Calculated properties

- Cl12Na5U2 in P-1: r²SCAN+U per-atom electron population of the occupied U(6d) states 1.9, per-atom electron population of the occupied U(5f) states 2.8, occupied U 5f band center relative to the Fermi level -1.21 eV, per-atom electron population of the occupied Cl(3p) states 5.5, occupied Cl 3p band center relative to the Fermi level -3.60 eV
- Al2Ga5La5 in C2/m: r2SCAN meta-GGA per-atom electron population of the occupied Ga(4p) states 2.2, occupied Ga 4p band center relative to the Fermi level -1.74 eV, per-atom electron population of the occupied Al(3p) states 2.1, occupied Al 3p band center relative to the Fermi level -2.46 eV
- AgCu2GeF8 in P-1: r²SCAN+U per-atom electron population of the occupied Ag(4d) states 9.9, occupied Ag 4d band center relative to the Fermi level -2.24 eV, per-atom electron population of the occupied Cu(3d) states 9.5, occupied Cu 3d band center relative to the Fermi level -2.89 eV, per-atom electron population of the occupied Ge(4s) states 0.5, occupied Ge 4s band center relative to the Fermi level -11.05 eV
- Sr2Ag2In in C2/c: r2SCAN meta-GGA per-atom electron population of the occupied Ag(4d) states 9.9, occupied Ag 4d band center relative to the Fermi level -4.96 eV, per-atom electron population of the occupied In(5s) states 1.6, occupied In 5s band center relative to the Fermi level -5.32 eV, per-atom electron population of the occupied In(5p) states 3.2, occupied In 5p band center relative to the Fermi level -1.45 eV
- GaSnBrCl4 in C2/m: r²SCAN+rVV10 per-atom electron population of the occupied Br(4p) states 5.3, VBM-referenced center of mass of the occupied Br 4p partial DOS -1.75 eV, per-atom electron population of the occupied Cl(3p) states 5.4, VBM-referenced center of mass of the occupied Cl 3p partial DOS -2.57 eV
- MnIr3Al2 in P4/mmm: r2SCAN meta-GGA per-atom electron population of the occupied Mn(3d) states 5.5, occupied Mn 3d band center relative to the Fermi level -2.82 eV, per-atom electron population of the occupied Ir(5d) states 8.2, occupied Ir 5d band center relative to the Fermi level -3.41 eV, per-atom electron population of the occupied Al(3p) states 2.2, occupied Al 3p band center relative to the Fermi level -4.99 eV
- BiGaMgS4 in Imma: r2SCAN meta-GGA per-atom electron population of the occupied S(3p) states 4.9, VBM-referenced center of mass of the occupied S 3p partial DOS -2.69 eV
- CuNaSe3 in C2/c: r2SCAN meta-GGA per-atom electron population of the occupied Cu(3d) states 9.6, occupied Cu 3d band center relative to the Fermi level -2.94 eV, per-atom electron population of the occupied Se(4p) states 4.5, occupied Se 4p band center relative to the Fermi level -3.13 eV
- Y2Au5Al8Si2 in Cmmm: r2SCAN meta-GGA per-atom electron population of the occupied Y(4d) states 2.1, occupied Y 4d band center relative to the Fermi level -2.46 eV, per-atom electron population of the occupied Au(5d) states 9.5, occupied Au 5d band center relative to the Fermi level -6.19 eV, per-atom electron population of the occupied Al(3p) states 2.3, occupied Al 3p band center relative to the Fermi level -3.80 eV
- BeTa2 in I4/mcm: r2SCAN meta-GGA per-atom electron population of the occupied Ta(5d) states 3.9, occupied Ta 5d band center relative to the Fermi level -1.79 eV
- Tl2Ta2O7 in Fd-3m: r2SCAN meta-GGA per-atom electron population of the occupied Tl(6s) states 1.3, occupied Tl 6s band center relative to the Fermi level -4.94 eV, per-atom electron population of the occupied Tl(6p) states 0.6, occupied Tl 6p band center relative to the Fermi level -4.89 eV, per-atom electron population of the occupied Ta(5d) states 2.3, occupied Ta 5d band center relative to the Fermi level -5.83 eV
- GaPt5Sc in P4/mmm: r2SCAN meta-GGA per-atom electron population of the occupied Ga(4p) states 2.4, occupied Ga 4p band center relative to the Fermi level -3.73 eV
- Ba3GdInS6 in R-3c: r²SCAN+rVV10 per-atom electron population of the occupied Ba(5p) states 6.0, VBM-referenced center of mass of the occupied Ba 5p partial DOS -11.77 eV, per-atom electron population of the occupied Gd(5d) states 1.8, per-atom electron population of the occupied Gd(4f) states 7.1, VBM-referenced center of mass of the occupied Gd 4f partial DOS -3.90 eV, per-atom electron population of the occupied In(5s) states 0.9
- Mg5N8Ta3 in R-3m: r2SCAN meta-GGA per-atom electron population of the occupied Ta(5d) states 2.8, occupied Ta 5d band center relative to the Fermi level -5.47 eV, per-atom electron population of the occupied N(2p) states 4.5, occupied N 2p band center relative to the Fermi level -4.55 eV
- ZrF4·3H2O in P2_1/c: r²SCAN+rVV10 per-atom electron population of the occupied Zr(4d) states 1.5, VBM-referenced center of mass of the occupied Zr 4d partial DOS -3.48 eV, per-atom electron population of the occupied O(2p) states 5.0, VBM-referenced center of mass of the occupied O 2p partial DOS -2.66 eV, per-atom electron population of the occupied H(1s) states 0.3, VBM-referenced center of mass of the occupied H 1s partial DOS -5.72 eV
- AuPtSn2 in P-3m1: r2SCAN meta-GGA per-atom electron population of the occupied Sn(5p) states 2.6, occupied Sn 5p band center relative to the Fermi level -3.63 eV
- Ce3Pt5Si in Imma: r2SCAN meta-GGA per-atom electron population of the occupied Si(3p) states 2.8, occupied Si 3p band center relative to the Fermi level -4.36 eV
- LaScZn10 in Pmmm: r2SCAN meta-GGA per-atom electron population of the occupied Zn(3d) states 10, occupied Zn 3d band center relative to the Fermi level -7.73 eV
- RhSb in Pnma: r2SCAN meta-GGA per-atom electron population of the occupied Rh(4d) states 8.5, occupied Rh 4d band center relative to the Fermi level -3.04 eV, per-atom electron population of the occupied Sb(5s) states 1.6, occupied Sb 5s band center relative to the Fermi level -10.43 eV, per-atom electron population of the occupied Sb(5p) states 3.2, occupied Sb 5p band center relative to the Fermi level -4.43 eV
- AlPt4Ti3 in Pmma: r2SCAN meta-GGA per-atom electron population of the occupied Ti(3d) states 2.8, occupied Ti 3d band center relative to the Fermi level -2.43 eV, per-atom electron population of the occupied Pt(5d) states 8.9, occupied Pt 5d band center relative to the Fermi level -4.35 eV, per-atom electron population of the occupied Al(3p) states 2.5, occupied Al 3p band center relative to the Fermi level -4.30 eV
- Cl2F2GaNa in Cmcm: r2SCAN meta-GGA per-atom electron population of the occupied Ga(4s) states 0.6, VBM-referenced center of mass of the occupied Ga 4s partial DOS -6.84 eV, per-atom electron population of the occupied Ga(4p) states 0.7, VBM-referenced center of mass of the occupied Ga 4p partial DOS -3.18 eV, per-atom electron population of the occupied Cl(3p) states 5.4, VBM-referenced center of mass of the occupied Cl 3p partial DOS -1.37 eV
- KLiPbS2 in C2/m: r²SCAN+rVV10 per-atom electron population of the occupied K(3p) states 6.0, VBM-referenced center of mass of the occupied K 3p partial DOS -13.31 eV, per-atom electron population of the occupied Pb(6s) states 1.8, VBM-referenced center of mass of the occupied Pb 6s partial DOS -6.83 eV, per-atom electron population of the occupied Pb(6p) states 1.7, per-atom electron population of the occupied S(3p) states 5.0
- ZnInGaSe3S in P1: r²SCAN+rVV10 per-atom electron population of the occupied Zn(3d) states 10, VBM-referenced center of mass of the occupied Zn 3d partial DOS -6.24 eV, per-atom electron population of the occupied In(5s) states 1.0, VBM-referenced center of mass of the occupied In 5s partial DOS -5.92 eV, per-atom electron population of the occupied In(5p) states 1.6, per-atom electron population of the occupied Ga(4s) states 1.0
- Cu2S4SiSr in I222: r2SCAN meta-GGA per-atom electron population of the occupied Cu(3d) states 9.8, VBM-referenced center of mass of the occupied Cu 3d partial DOS -2.40 eV, per-atom electron population of the occupied Si(3p) states 2.2, per-atom electron population of the occupied S(3p) states 4.9, VBM-referenced center of mass of the occupied S 3p partial DOS -4.45 eV
- BMgO4Y in Pnma: r2SCAN meta-GGA per-atom electron population of the occupied Y(4d) states 1.2, VBM-referenced center of mass of the occupied Y 4d partial DOS -2.42 eV, per-atom electron population of the occupied B(2p) states 1.0, VBM-referenced center of mass of the occupied B 2p partial DOS -4.30 eV, per-atom electron population of the occupied O(2p) states 5.1, VBM-referenced center of mass of the occupied O 2p partial DOS -2.29 eV
- C27H41NO8S in P1: r²SCAN+rVV10 per-atom electron population of the occupied C(2p) states 2.8, VBM-referenced center of mass of the occupied C 2p partial DOS -4.90 eV, per-atom electron population of the occupied H(1s) states 0.7, VBM-referenced center of mass of the occupied H 1s partial DOS -5.00 eV, per-atom electron population of the occupied O(2p) states 4.5, VBM-referenced center of mass of the occupied O 2p partial DOS -4.17 eV
- CrIn5Rh6 in Cmmm: r2SCAN meta-GGA per-atom electron population of the occupied In(5p) states 2.0, occupied In 5p band center relative to the Fermi level -4.05 eV
- Au4Ca2Ga3Sn in P-4m2: r2SCAN meta-GGA per-atom electron population of the occupied Au(5d) states 9.6, occupied Au 5d band center relative to the Fermi level -5.19 eV, per-atom electron population of the occupied Ga(4s) states 1.4, occupied Ga 4s band center relative to the Fermi level -6.52 eV, per-atom electron population of the occupied Ga(4p) states 2.6, occupied Ga 4p band center relative to the Fermi level -3.21 eV
- B6BaNi12 in R-3m: r2SCAN meta-GGA per-atom electron population of the occupied Ba(5p) states 6.0, occupied Ba 5p band center relative to the Fermi level -12.91 eV, per-atom electron population of the occupied Ni(3d) states 8.8, occupied Ni 3d band center relative to the Fermi level -2.40 eV, per-atom electron population of the occupied B(2p) states 2.8, occupied B 2p band center relative to the Fermi level -4.44 eV
- La6Ti3O5Se9 in C2/m: r2SCAN meta-GGA per-atom electron population of the occupied O(2p) states 4.8, occupied O 2p band center relative to the Fermi level -4.82 eV, per-atom electron population of the occupied Se(4p) states 4.6, occupied Se 4p band center relative to the Fermi level -3.01 eV
- NTiZr2 in Immm: r2SCAN meta-GGA per-atom electron population of the occupied Zr(4d) states 2.9, occupied Zr 4d band center relative to the Fermi level -1.74 eV, per-atom electron population of the occupied Ti(3d) states 2.6, occupied Ti 3d band center relative to the Fermi level -1.74 eV, per-atom electron population of the occupied N(2p) states 4.1, occupied N 2p band center relative to the Fermi level -5.19 eV
- C13H20Br2O5 in P1: r²SCAN+rVV10 per-atom electron population of the occupied Br(4p) states 5.1, VBM-referenced center of mass of the occupied Br 4p partial DOS -1.75 eV